Task: estimate the ωB97X-D3(BJ) result for gaseous BHI2⁺ (doublet, rearranged, cation of: diiodoborane).
Answer: Hirshfeld charge of the boron atom 0.16 e, Hirshfeld charge of the hydrogen atom 0.01 e, partial charge per I atom (Hirshfeld) 0.41 e, Hirshfeld spin population on the B atom 0.01, Hirshfeld spin population on the H atom 0.00 and Hirshfeld spin population on each I atom 0.49

Task: estimate the r2SCAN+rVV10 result for Sr-doped polar orthorhombic Hf₀.₅Zr₀.₅O₂ (Pca2₁) with Sr on 6.25% of cation sites and charge-compensating vacancies on 3.12% of O sites ((111) layer biaxially strained by +2%, one Hf₁₅Zr₁₅Sr₂O₆₂ quasirandom cell, no configurational averaging).
Answer: mean Z* of Sr 2.62 e, mean Z* of Hf 5.20 e, mean Z* of Zr 5.26 e and mean Z* of O -2.61 e

Task: estimate the r2SCAN meta-GGA result for ruthenium [P6₃/mmc] (constant hydrostatic P = −2 GPa, (0001)[11̄00] shear, other σij relaxed, stress and strain referenced to the state under P alone).
Answer: enthalpy of deformation (1.4% strain in shear) 1.6 meV/atom, enthalpy of deformation (3.5% strain in shear) 10.0 meV/atom, enthalpy of deformation (7% strain in shear) 39.0 meV/atom, enthalpy of deformation (10.5% strain in shear) 82.9 meV/atom, enthalpy of deformation (12.2% strain in shear) 108.0 meV/atom and enthalpy of deformation (14% strain in shear) 133.7 meV/atom

Task: estimate the r2SCAN with HSE06 band edges result for W on Zr's site in HfZrO4 [P21] (an ordered alloy) (remark: the carriers may be the host's own; a charge may not be stable).
Answer: minimum stable charge state -4 e

Task: estimate the HSE06 (relaxed in HSE06) result for nitrogen incorporated in place of oxygen in the amorphous Ga₂O₃ network (at the position of a host O atom formerly bound to Ga (1.83 Å), Ga (1.93 Å) and Ga (1.95 Å)) (remark: a learned potential made the glass; not checked against measurements, and a related check on crystals missed; one site in one model).
Answer: defect correlation energy U_eff -0.45 eV

Task: estimate the r2SCAN meta-GGA result for an O atom (bonded to 1 In and 2 Ga; 3.95 Å from the defect) at an O vacancy holding two H (charge +2; as one H on metal and a hydroxyl; the missing O was bonded to 1 In and 2 Ga; nearest metals Ga at 1.8 Å, Ga at 1.9 Å, In at 2.4 Å, Ga at 3.4 Å and In at 3.8 Å) in amorphous indium gallium oxide with an atomic In:Ga ratio of 1:1 (remark: not checked against measurements; a learned potential made the glass; without the cell's charged background, about 0.2 eV higher per unit of positive charge; with the core hole its sign may differ).
Answer: initial-state O 1s core-level shift (CLS) from the mean O binding energy in the defect-free film 0.78 eV and initial-state chemical shift of the O 1s XPS binding energy from the same atom's defect-free value 0.45 eV

Task: estimate the harmonic transition-state theory on RPBE//rev-vdW-DF2 result for breakdown of Ir(C₂H₅)(CO)₃ already adsorbed on iridium (111) into Ir(CO)₃* and C₂H₅* (remark: the barrier may be far too high, as the path may not begin at the reactant's lowest pose).
Answer: base-10 logarithm of the per-site reverse rate constant in s⁻¹ at 300 °C and unit coverages -3.7

Q: What does DFT (PBEsol) give for H at the coincidence interface of Cu(111) with C-terminated 3C-SiC(-1-1-1) (one solute atom per 0.72 nm², matched at 13:9 surface cells, rotated by 13.9°, SiC strained by -1.4% and -1.4%) (remark: the same calculation in r2SCAN missed its lab check; an idealized interface, with no sites tried inside the SiC; includes a transfer of charge that parted faces wouldn't have)?
A: The change in Griffith work of interfacial separation per solute atom (Rice-Wang, negative if embrittling), solute on the SiC fracture surface is -2.35 eV.

Q: What does rev-vdW-DF2 give for the reaction CoCl* → Co* + Cl* on Co/Si-terminated CoSi(100) (remark: this method puts whole depositions too far uphill)?
A: The energy change of the surface reaction, each species adsorbed on its own is 0.78 eV.

Q: What does LAK on r2SCAN geometries give for an O atom (bonded to 2 In and 2 Zn at 1.94 to 2.22 Å) in a-In–Ga–Zn–O with cation ratio In:Ga:Zn = 5:1:3 (melt-quench model no. 2, without defects) (remark: such values missed their lab check; a learned potential made the glass)?
A: The ¹⁷O NMR quadrupolar coupling parameter C_Q is 2.83 MHz.

Task: estimate the RPBE on rescaled r2SCAN geometries result for an isolated 1.78 nm thick (112̄0) slab of osmium [P6₃/mmc] (13 atomic layers thick, [11̄00] transport direction, T = 300 K) (remark: not checked against measurements; the relaxation wasn't fully converged; functionals differ widely on its moments).
Answer: ballistic-limit G/W (chemical potential shift Δμ = -0.2 eV) 13.8 G₀/nm, ballistic-limit G/W (chemical potential shift Δμ = -0.1 eV) 14.3 G₀/nm, ballistic-limit G/W (chemical potential shift Δμ = +0.1 eV) 15.7 G₀/nm and ballistic-limit G/W (chemical potential shift Δμ = +0.2 eV) 16.2 G₀/nm

Task: estimate the r2SCAN on HSE06 geometries result for As on N's site in beta-Si3N4 [P63/m] (charge +1, spin 1/2, on the N site with 3 Si at a mean 1.73 Å, about C3h symmetry, nucleus: Si with 4 N at 1.72 to 1.74 Å, 4.39 Å from the atom with the most spin, mean of 6 alike) (remark: this charge is never the stable one).
Answer: spin density integrated over the atom's Voronoi cell 0.001 electrons

Q: What does HSE06 on r2SCAN geometries give for an O atom (bonded to 3 Ga; 2.94 Å from the defect) at interstitial H (charge -1; as a hydroxyl; nearest metals Ga at 2.4 Å, Ga at 2.4 Å, Zn at 2.9 Å, Ga at 2.9 Å and Ga at 3.3 Å) in amorphous Ga-Zn oxide (Ga:Zn = 5:1) (remark: such values missed their lab check; a learned potential made the glass; metals trap two of the electrons, and in HSE06 such forms are almost never as stable as charge +1)?
A: The ¹⁷O NMR quadrupolar coupling parameter C_Q is 6.59 MHz.

Q: What does r2SCAN+rVV10 give for SiCl4 adsorbed on graphite(0001) (coverage 0.77 × 10¹⁴ cm⁻², molecular state)?
A: The adsorbate net charge from Bader analysis is 0.00 e and the adsorbate-induced work-function shift, Δφ is 0.01 eV.

Task: estimate the optB88-vdW//rev-vdW-DF2 result for *SiF₂N(CH₃)₂ → *N(CH₃)₂ + *SiF₂ on the Si-terminated (101̄2) facet of TaSi₂ (remark: the same calculation in rev-vdW-DF2 missed its lab check).
Answer: energy barrier for the surface reaction from the adsorbed initial state 0.77 eV

Task: estimate the PBE0-D3(BJ)//ωB97X-D3(BJ) result for the gas-phase electron-impact dissociative ionization Ru(O₂CH)₂ + e⁻ → O₂CH⁺ (rearranged) + Ru(O₂CH) + 2e⁻ (remark: not checked against measurements).
Answer: thermochemical threshold at 0 K 12.03 eV